We ran PBEsol+D3 on the (101̄0) surface plane of Ga₃Al₃As₂PSb₃ [#157] (12.5 Å thick film) (remark: doubtful: it includes the strain energy of another functional's geometry) and found that its surface energy γ is 0.68 J/m2.

We ran PET-OMat-S (machine-learned potential) on the (110) surface plane of HfTiGe₂Si₂ [#22] (4.4 Å thick film) and found that its surface energy γ is 1.08 J/m2.

When the (112̄0) surface plane of Sn₂GeSeTe₂ [#156] (8.7 Å thick film) is calculated with r2SCAN (remark: doubtful: it includes the strain energy of another functional's geometry), the surface energy γ is 0.21 J/m2.

We ran PBEsol on the (010) surface plane of TiVO₄ [#65] (9.9 Å thick film) (remark: doubtful: it includes the strain energy of another functional's geometry) and found that its surface energy γ is 0.63 J/m2.

When the (101̄0) surface plane of wurtzite LiCl (13.6 Å thick film) is calculated with r2SCAN (remark: doubtful: it includes the strain energy of another functional's geometry), the surface energy γ is 0.25 J/m2.

When the (11-20) surface of ferroelectric LiNbO3 [R3c] (10.4 Å film) is calculated with WC (remark: doubtful: it includes the strain energy of another functional's geometry), the surface energy γ is 1.11 J/m2.

We ran PBE on the (0001) surface plane of beta-Ge₃N₄ [#176] (4.6 Å thick film) (remark: doubtful: it includes the strain energy of another functional's geometry) and found that its surface energy γ is 1.98 J/m2.

When the (010) surface plane of Be₃ZnSTeSe₂ [#8] (15.2 Å thick film) is calculated with LDA (remark: doubtful: it includes the strain energy of another functional's geometry), the surface energy γ is 1.01 J/m2.

When the (0001) surface plane of corundum-type In₂O₃ (4.8 Å thick film) is calculated with LDA, the surface energy γ is 1.44 J/m2.

When the (010) surface plane of CdHg₂Te₃ [#44] (20.7 Å thick film) is calculated with PBEsol, the surface energy γ is 0.18 J/m2.

When the (112̄0) surface plane of γ-MoC (10.2 Å thick film) is calculated with PBE, the surface energy γ is 3.35 J/m2.

We ran PBE on the (11-20) surface of Al2BAs3 [P3m1] (3.8 Å film) (remark: doubtful: it includes the strain energy of another functional's geometry) and found that its surface energy γ is 0.41 J/m2.

We ran PET-OMAD-S (machine-learned potential) on the (001) surface plane of CsBSe₃ [#14] (8.9 Å thick film) and found that its surface energy γ is 0.26 J/m2.

When the (001) surface plane of rutile SnO₂ (9.6 Å thick film) is calculated with r2SCAN (remark: doubtful: it includes the strain energy of another functional's geometry), the surface energy γ is 2.19 J/m2.

When the (101̄0) surface plane of LiGaS₂ [#164] (18.3 Å thick film) is calculated with rSCAN (remark: doubtful: it includes the strain energy of another functional's geometry), the surface energy γ is 0.50 J/m2.

When the (100) surface plane of TiNbO₄ [#119] (5.9 Å thick film) is calculated with PBEsol, the surface energy γ is 0.82 J/m2.

When the (110) surface plane of Ta₂O₅ [#65] (14.9 Å thick film) is calculated with r2SCAN (remark: doubtful: it includes the strain energy of another functional's geometry), the surface energy γ is 0.79 J/m2.

We ran PBE on the (11-20) surface of AlB2-type CaGa2 [P6/mmm] (8.6 Å film) and found that its surface energy γ is 0.95 J/m2.

When the (010) surface plane of Ta₂WCN₂ [#38] (7.3 Å thick film) is calculated with vdW-DF (remark: doubtful: it includes the strain energy of another functional's geometry), the surface energy γ is 3.39 J/m2.

When the (112̄0) surface plane of YAl₂Si₂ [#164] (8.4 Å thick film) is calculated with WC (remark: doubtful: it includes the strain energy of another functional's geometry), the surface energy γ is 1.25 J/m2.

When the (11-20) surface of GaAlP2 [R3m] (9.6 Å film) is calculated with PW91 (remark: doubtful: it includes the strain energy of another functional's geometry), the surface energy γ is 0.84 J/m2.

When the (112̄0) surface plane of PdCoO₂ delafossite (8.4 Å thick film) is calculated with MACE-MPA-0 (machine-learned potential), the surface energy γ is 0.92 J/m2.

When the (100) surface plane of alpha-ZrSi [#62] (14.0 Å thick film) is calculated with PBE, the surface energy γ is 2.33 J/m2.

When the (100) surface plane of ZrTi₅N₆ [#12] (6.4 Å thick film) is calculated with LDA (remark: doubtful: it includes the strain energy of another functional's geometry), the surface energy γ is 2.01 J/m2.